DFT results

a-SiO2 (normal density, bond-switching model), one triplet O2 molecule, at one cell's bottleneck, in a ring of 9 Si and 9 O atoms, centred 1.98 Å from the nearest atom of the undisturbed glass, closest contact O to O 2.49 Å, at the transition state by r²SCAN+rVV10 (remark: the glass is a bond-switching model; the search can miss sites where the gas takes an electron or reacts) => harmonic wavenumber of the guest with the glass held still (highest mode) 1620 cm-1, harmonic wavenumber of the guest with the glass held still (2nd highest mode) 280 cm-1, harmonic wavenumber of the guest with the glass held still (3rd highest mode) 270 cm-1, harmonic wavenumber of the guest with the glass held still (4th highest mode) 110 cm-1, harmonic wavenumber of the guest with the glass held still (5th highest mode) 90 cm-1